First-principles data

When hexagonal PbPt is calculated with DFT (PBEsol), the elastic constant C13 is 78.01 GPa, the elastic constant C33 is 242.6 GPa, the elastic constant C44 is 40.19 GPa, the Poisson's ratio (Hill average) is 0.358, the longitudinal speed of sound in a polycrystal is 3.229 km/s and the transverse speed of sound in a polycrystal is 1.518 km/s.